First-principles data

At the RPBE//rev-vdW-DF2 level, the reaction Me-amd* → CH3NC(CH3)NCH2* + H* on Ru(10-15) precovered with 17.7 Si per nm² (1.35 nm² cell, Me-amd: N,N'-dimethylacetamidinate) (remark: not checked against measurements; the surface itself rearranges; the layer rearranges into a lower form than its reference; an adsorbed state may be short-lived; the layer is metastable) shows an energy of reaction with all species adsorbed separately of -0.37 eV.
At the rev-vdW-DF2 on r²SCAN+rVV10 geometries level, the reaction Hf-O + H2S → Hf-SH + H-O of one molecule with one Hf-O bond in amorphous HfO2 (at one 2.01 Å bond picked as typical, with the attacked Hf bonded to 5 O, and the leaving O to 3 Hf at angles of 104° and 137° to the bond) (remark: the same calculation in r2SCAN+rVV10 missed its lab check on reaction energies; a learned potential made the glass; other bonds change too; the search is unsure in glasses with a metal; the attacked bond doesn't fully break) shows a product-state energy with the free molecule plus empty glass as the zero of energy (negative = more stable) of 2.62 eV.
According to r²SCAN+rVV10//rev-vdW-DF2, the decomposition of chemisorbed or physisorbed RuCl2 to surface-bound RuCl and Cl on Al/Ru-terminated RuAl(110) (remark: this method puts whole depositions too far uphill; the slab's lower magnetic state isn't used) has an energy of reaction with all species adsorbed separately of -0.23 eV.
At the rev-vdW-DF2 level, the reaction Rh(C2H4)2(Cp)* → Rh(C2H4)2* + (Cp)* on Rh(100) (remark: this method puts whole depositions too far uphill; an adsorbate's ring lies on the surface, and has nearly left its metal) shows an energy of reaction with all species adsorbed separately of -1.25 eV.
According to RPBE//rev-vdW-DF2, the reaction Al(CH3)* → Al* + CH3* on Al-terminated Al3Ta(110) precovered with 17.2 Al per nm² (1.4 nm² of surface per periodic cell) (remark: this method puts whole depositions too far uphill; the surface itself rearranges) has an energy of reaction with all species adsorbed separately of 0.63 eV.
According to RPBE//rev-vdW-DF2, the decomposition of chemisorbed or physisorbed COH to surface-bound CO and H on Si/Ti-terminated Ti5Si3(0001) (remark: not checked against measurements; the program warned about an electronic state) has an energy of reaction with all species adsorbed separately of -1.91 eV.
At the rev-vdW-DF2//r²SCAN+rVV10 level, the etch step (*N)SiF3 + HF(g) + HF(g) → *NH + HF(g) + SiF4(g) (HF breaking the last Si-N back bond, with a second HF as the proton's relay; once the site has reacted with 2 HF; the site also has a dative bond to *NH2) on amorphous Si3N4 functionalized with NH2 (4.3/nm²) and NH (4.3/nm²) (scission of the 1.73 Å bond at five-coordinate Si, initially bound to F (1.61, 1.61, 1.63 Å) and N (1.73, 2.15 Å), 1.16 nm² cell) (remark: not checked against measurements; its edge-sharing tetrahedra may be unusually reactive; one patch of a glass that a learned potential made; one site of one small amorphous model; the by-product is still bonded; the surface is metastable, as it has a lower form) shows a ΔE_rxn from isolated reactants to adsorbed products (before desorption) of -1.36 eV and a total desorption energy of the two gaseous products of 0.91 eV.
According to HSE06-D3(BJ)//r²SCAN+rVV10 with a ωB97M-V cluster correction, the etch step (*C)2(*CH)CH + I(g) → (*C)2(*CH)C• + HI(g) (I• taking H) on diamond(100)-(2×1), with one H on each dimer atom (1.01 nm² cell) (remark: not checked against measurements; without the halogen atom's spin-orbit coupling) has an energy change of reaction, separated reactants to products after desorption of 1.47 eV.
According to rev-vdW-DF2 on r²SCAN+rVV10 geometries, the reaction Sn-O + NH3 → Sn-NH2 + H-O of one molecule with one Sn-O bond in amorphous SnO2 (at one 2.05 Å bond picked for a low transition state, with the attacked Sn bonded to 5 O, and the leaving O to 3 Sn at angles of 106° and 126° to the bond) (remark: the same calculation in r2SCAN+rVV10 missed its lab check on reaction energies; a learned potential made the glass; other bonds change too; the search is unsure in glasses with a metal; the attacked bond doesn't fully break) has a product-state energy with the free molecule plus empty glass as the zero of energy (negative = more stable) of 0.18 eV.
At the rev-vdW-DF2//r²SCAN+rVV10 level, the ligand transfer O* + SF4 → O-SF3* + F*, which hands F to a top Sc atom (originally bonded to 5 O) on Sc2O3 (bixbyite), (111) surface, no adsorbates (simulation cell with a 1.67 nm² cross-section parallel to the surface) (remark: not checked against measurements; the ligand ends on another atom) shows a reaction energy ΔEr from the isolated reactants to the product of -1.65 eV and an energy of reaction at the most stable site found, referenced to the separated reactants of -2.40 eV.
According to rev-vdW-DF2, Hf(HF)NF* formation from Hf(NH)F2* on Hf/N-terminated HfN(100) (remark: this method puts whole depositions too far uphill) has an energy of reaction with all species adsorbed separately of 2.64 eV.
According to optB88-vdW//rev-vdW-DF2, AlH(CH3)(ads) → Al(CH3)(ads) + H(ads) on Al-terminated NiAl(100) (remark: this method puts whole depositions too far uphill) has an energy of reaction with all species adsorbed separately of -0.31 eV.
At the r²SCAN+rVV10 level, the reaction SiH2Cl* → SiHCl* + H* (decomposition of an adsorbed fragment; the group's H moves to a surface Si atom that is two bonds from its site) at the two atoms of one dimer (Si-SiH2Cl and Si-Cl) on otherwise clean Si(001)-2×1 with an in-plane strain of +1.5% (cell cross-section 2.44 nm² parallel to the surface) (remark: not checked against measurements; a bare dimer is flat rather than buckled in some state; on this stretched face a flat dimer may be lower; the reference surface relaxed to a lower form) shows a ΔEr (product at best site found) of -0.93 eV.
According to r²SCAN+rVV10//rev-vdW-DF2, the reaction HfCpCl* → HfCl* + (Cp)* on Si-terminated HfSi(210) (axes b < c < a) (remark: this method puts whole depositions too far uphill) has an energy of reaction with all species adsorbed separately of 1.76 eV.
According to rev-vdW-DF2, the surface step SiH2Cl2* → SiH2Cl* + Cl* on the Ni termination of δ-Ni2Si(100) (cell axes b < a < c) covered beforehand with 2.9 PF3 per nm² (1.05 nm² of surface per periodic cell) (remark: not checked against measurements; the layer rearranges into a higher form than its reference, and a lower one may exist; it may split as it lands) has an energy of reaction with all species adsorbed separately of -0.55 eV.
According to RPBE//rev-vdW-DF2, AlH(CH3)(ads) → AlH(ads) + CH3(ads) on η2-phase CuAl(001), Al/Cu-terminated, Miller indices referred to axes b < c < a (remark: this method puts whole depositions too far uphill) has an energy of reaction with all species adsorbed separately of 0.15 eV.
According to rev-vdW-DF2, the reaction Sc(Me-amd)Cp2* → Sc(cyclo[CCHCHCHCH])(Me-amd)(Cp)* + H* on Sc/Si-terminated ScSi(010) (axes c < a < b) (Me-amd: N,N'-dimethylacetamidinate) (remark: this method puts whole depositions too far uphill; an adsorbate's ring lies on the surface, and has nearly left its metal) has an energy of reaction with all species adsorbed separately of -0.24 eV.
According to RPBE//r²SCAN+rVV10, the reaction C2H5* → H* + C2H4(g) (β-hydride elimination; the group's β H atom goes to a surface Sb atom that is three or more bonds from its site) at two bonded surface atoms (In-C2H5 and bare Sb) on otherwise clean InSb(110) (1.80 nm² cell) (remark: not checked against measurements; the initial surface has a lower form) has a reaction energy ΔEr to the isolated products of 1.15 eV, an energy of reaction to the separated products, best of the sites examined of 0.87 eV and a reaction energy to the adsorbed products, before desorption of 1.51 eV.
At the rev-vdW-DF2 level, the reaction TaCp2N* → TaCpN* + (Cp)* on N-terminated ε-TaN(10-11) (remark: this method puts whole depositions too far uphill; an adsorbate's ring lies on the surface, and has nearly left its metal) shows an energy of reaction with all species adsorbed separately of -0.80 eV.
According to r²SCAN+rVV10//rev-vdW-DF2, *CH3C → *CH2C + *H over Ir(100) (remark: not checked against measurements) has an energy of reaction with all species adsorbed separately of 0.00 eV.
At the optB88-vdW//rev-vdW-DF2 level, SiH2I2* → SiHI2* + H* on the Si-terminated Mo3Si(110) surface with 3.7 N(CH3)2/nm² preadsorbed (1.35 nm² of surface per periodic cell) (remark: not checked against measurements; the layer rearranges into a higher form than its reference, and a lower one may exist; the search may have missed a lower arrangement of the layer) shows an energy of reaction with all species adsorbed separately of -0.04 eV.
At the rev-vdW-DF2//r²SCAN+rVV10 level, the reaction C2H5* → H* + C2H4(g) (β-hydride elimination; the group's β H atom goes to the Si atom that bore the alkyl) at the two atoms of one dimer (Si-C2H5 and Si-H) on otherwise H-covered 3C-SiC(001)-2×1 (cell cross-section 1.52 nm² parallel to the surface) (remark: not checked against measurements; other bonds change too) shows a reaction energy ΔEr to the isolated products of 2.76 eV, a reaction energy to the adsorbed products, before desorption of 2.57 eV and an energy cost of desorbing the gaseous product from the surface of 0.19 eV.
According to optB88-vdW//rev-vdW-DF2, the reaction Al(CH3CH(CH2)CH3)2Cl* → Al(CH3CH(CH2)CH3)2* + Cl* on Al/Cu-terminated θ-CuAl2(101) (remark: this method puts whole depositions too far uphill) has an energy of reaction with all species adsorbed separately of 0.04 eV.
At the r²SCAN+rVV10//rev-vdW-DF2 level, MoBr2* → MoBr* + Br* on Mo(110) precovered with 6.2 Br/nm² (1.12 nm² of surface per periodic cell) (remark: this method puts whole depositions too far uphill; an adsorbed state may be short-lived) shows an energy of reaction with all species adsorbed separately of -0.90 eV.